We ran PBEsol on Si: silicon with 3 H added, structure 727762 and found that its energy from the start is 0.04 eV.